DFT results

| formula | space group | method | result |
|---|---|---|---|
| (1 0 1)-oriented Ti₂TcSi₆ surface | C222, #21 | r2SCAN | WF 4.34 eV |
| ordered Sn₀.₅Ge₀.₅S | Pmc2₁, #26 | HSE06 | theoretical E_gap 1.30 eV |
| TaMn | Pm-3m | r2SCAN | mean atomic volume 14.1 Å^3/atom |
| (1 0 0)-oriented Na₇Sr₈Mn₈PdH₄₈ surface | P1, #1 | r2SCAN | E_surf 0.37 J m-2 |
| Sr₂Sb | I4/mmm, #139 | r2SCAN+rVV10 | surface energy for the energetically favored orientation and termination 0.54 J m-2; work function ϕ of the energetically favoured termination of the easiest-to-form crystal face 2.00 eV |
| (1 0 1)-oriented Sc₂SbS surface | Pnma, #62 | r2SCAN+rVV10 | WF 3.75 eV |
| MnPd3Cu4 | P4/mmm | r2SCAN | bulk modulus B_0 160 GPa |
| hexagonal YGaO₃ | P6₃cm, #185 | HSE06 | theoretical E_gap 4.71 eV |